Simulation summary

PBE0-D3(BJ)//ωB97X-D3(BJ) predicts that the gas-phase dissociation SiHEt3 → SiHEt2 + C2H5 (remark: not checked against measurements) has a bond strength (BDE, 0 K) of 3.53 eV. PBE0-D3(BJ)//ωB97X-D3(BJ) predicts that the unimolecular decomposition of WSCl<sub>4</sub>(g) to WCl<sub>4</sub>(g) and S(g) (remark: not checked against measurements) has a bond strength (BDE, 0 K) of 4.00 eV. CCSD(T)//ωB97X-D3(BJ) predicts that RhCl₂(OH) → RhCl(OH) + Cl (gas phase) (remark: not checked against measurements; some of this molecule's thresholds have a large triples correction; a ground state's spin is unsure) has a bond strength (BDE, 0 K) of 2.40 eV. B2GP-PLYP-D3(BJ)//ωB97X-D3(BJ) predicts that cleavage of the CF<sub>3</sub>CF<sub>2</sub>CH<sub>2</sub>–OH bond in gas-phase C<sub>2</sub>F<sub>5</sub>CH<sub>2</sub>OH (parent molecule: 2,2,3,3,3-pentafluoro-1-propanol) (remark: not checked against measurements) has a bond strength (BDE, 0 K) of 3.88 eV. B2GP-PLYP-D3(BJ)//ωB97X-D3(BJ) gives the gas-phase dissociation MoEtCl4 → MoEtCl3 + Cl (remark: not checked against measurements) a bond strength (BDE, 0 K) of 2.27 eV. B2GP-PLYP-D3(BJ)//ωB97X-D3(BJ) gives the unimolecular decomposition of PbOF<sub>2</sub>(g) to PbF<sub>2</sub>(g) and O(g) (remark: not checked against measurements) a bond strength (BDE, 0 K) of 0.40 eV. r²SCAN-D4//ωB97X-D3(BJ) predicts that the gas-phase dissociation MgCl(OtBu) → MgCl + OtBu (remark: not checked against measurements) has a bond strength (BDE, 0 K) of 3.87 eV. ωB97M-V//ωB97X-D3(BJ) gives the gas-phase dissociation AlH2(NMe3) → AlH2 + NMe3 (remark: not checked against measurements) a bond strength (BDE, 0 K) of 1.14 eV. B2GP-PLYP-D3(BJ)//ωB97X-D3(BJ) predicts that the gas-phase dissociation TaCl5(thf) → TaCl5 + THF (thf: tetrahydrofuran) (remark: not checked against measurements) has a bond strength (BDE, 0 K) of 1.24 eV. PBE0-D3(BJ)//ωB97X-D3(BJ) gives the gas-phase dissociation LaCl3(NHMe2) → LaCl3 + HNMe2 (remark: not checked against measurements) a bond strength (BDE, 0 K) of 1.42 eV. ωB97M-V//ωB97X-D3(BJ) gives the unimolecular decomposition of RuHCl(g) to RuCl(g) and H(g) (remark: not checked against measurements; a ground state's spin is unsure) a bond strength (BDE, 0 K) of 2.25 eV. B2GP-PLYP-D3(BJ)//ωB97X-D3(BJ) gives the gas-phase dissociation SnMe3(GeH3) → SnMe3 + GeH3 (remark: not checked against measurements) a bond strength (BDE, 0 K) of 2.87 eV. B2GP-PLYP-D3(BJ)//ωB97X-D3(BJ) predicts that cleavage of the Re(OH)<sub>3</sub>–OH bond in gas-phase Re(OH)<sub>4</sub> (remark: not checked against measurements) has a bond strength (BDE, 0 K) of 3.41 eV. r²SCAN-D4//ωB97X-D3(BJ) gives the unimolecular decomposition of TiOI<sub>2</sub>(g) to TiOI(g) and I(g) (remark: not checked against measurements) a bond strength (BDE, 0 K) of 3.24 eV. ωB97M-V//ωB97X-D3(BJ) predicts that cleavage of the LaCl<sub>2</sub>–SiH<sub>3</sub> bond in gas-phase La(SiH<sub>3</sub>)Cl<sub>2</sub> (remark: not checked against measurements) has a bond strength (BDE, 0 K) of 2.45 eV. r²SCAN-D4//ωB97X-D3(BJ) predicts that the gas-phase dissociation ZrCl4(NCMe) → ZrCl3(NCMe) + Cl (NCMe: acetonitrile) (remark: not checked against measurements) has a bond strength (BDE, 0 K) of 4.65 eV. ωB97M-V//ωB97X-D3(BJ) predicts that the gas-phase dissociation tBuF → CH3CF(CH2)CH3 + H (parent molecule: tert-butyl fluoride) (remark: not checked against measurements) has a bond strength (BDE, 0 K) of 4.38 eV. CCSD(T)//ωB97X-D3(BJ) predicts that the gas-phase dissociation Mo(N2) → Mo + N2 (remark: not checked against measurements) has a bond strength (BDE, 0 K) of 0.00 eV. CCSD(T)//ωB97X-D3(BJ) predicts that the gas-phase dissociation TeH(OSiMe3) → Te(OSiMe3) + H (remark: not checked against measurements) has a bond strength (BDE, 0 K) of 2.60 eV. r²SCAN-D4//ωB97X-D3(BJ) predicts that the gas-phase dissociation CFI2 → CFI + I (remark: not checked against measurements) has a bond strength (BDE, 0 K) of 1.64 eV. CCSD(T)//ωB97X-D3(BJ) gives the unimolecular decomposition of ZrH<sub>2</sub>F<sub>2</sub>(g) to ZrHF<sub>2</sub>(g) and H(g) (remark: not checked against measurements) a bond strength (BDE, 0 K) of 3.15 eV. PBE0-D3(BJ)//ωB97X-D3(BJ) predicts that the unimolecular decomposition of NbOCl<sub>2</sub>(g) to NbOCl(g) and Cl(g) (remark: not checked against measurements) has a bond strength (BDE, 0 K) of 4.78 eV. B2GP-PLYP-D3(BJ)//ωB97X-D3(BJ) gives the unimolecular decomposition of WI<sub>6</sub>(g) to WI<sub>5</sub>(g) and I(g) (remark: not checked against measurements; the neutral has a lower form) a bond strength (BDE, 0 K) of 1.18 eV. PBE0-D3(BJ)//ωB97X-D3(BJ) gives the gas-phase dissociation Si(NMe2)(OEt) → Si(NMe2) + OEt (remark: not checked against measurements; a structure keeps a stray imaginary mode) a bond strength (BDE, 0 K) of 4.31 eV. B2GP-PLYP-D3(BJ)//ωB97X-D3(BJ) gives the gas-phase dissociation VCl3(OEt) → VCl3 + OEt (remark: not checked against measurements; a structure keeps a stray imaginary mode) a bond strength (BDE, 0 K) of 3.65 eV. B2GP-PLYP-D3(BJ)//ωB97X-D3(BJ) gives the gas-phase dissociation AlCl2(NH3) → AlCl(NH3) + Cl (remark: not checked against measurements) a bond strength (BDE, 0 K) of 3.71 eV. r²SCAN-D4//ωB97X-D3(BJ) gives the gas-phase dissociation GeMe2F2 → GeMe2F + F (remark: not checked against measurements) a bond strength (BDE, 0 K) of 5.64 eV. r²SCAN-D4//ωB97X-D3(BJ) predicts that the unimolecular decomposition of CoH(CO)(g) to Co(CO)(g) and H(g) (remark: not checked against measurements) has a bond strength (BDE, 0 K) of 2.97 eV. r²SCAN-D4//ωB97X-D3(BJ) gives the gas-phase dissociation OsCp → Os + Cp (remark: not checked against measurements; a structure keeps a stray imaginary mode) a bond strength (BDE, 0 K) of 3.50 eV. CCSD(T)//ωB97X-D3(BJ) predicts that the gas-phase dissociation Nb(OMe) → Nb + OCH3 (remark: not checked against measurements) has a bond strength (BDE, 0 K) of 4.32 eV. ωB97M-V//ωB97X-D3(BJ) predicts that the gas-phase dissociation SiF2(OSiH3) → SiF(OSiH3) + F (remark: not checked against measurements) has a bond strength (BDE, 0 K) of 4.35 eV. ωB97M-V//ωB97X-D3(BJ) predicts that the gas-phase dissociation TaH5 → TaH4 + H (remark: not checked against measurements) has a bond strength (BDE, 0 K) of 2.63 eV.